Computed values

According to r2SCAN meta-GGA, copper at the (10-13)[1-210] symmetric tilt grain boundary in hcp ruthenium (solute coverage of one atom per 0.67 nm²) (remark: not checked against measurements; the host has moments that may be an artifact) has a surface segregation energy from a substitutional site in bulk Ru, solute at its most stable site on either fracture surface (negative if bound) of -1.32 eV.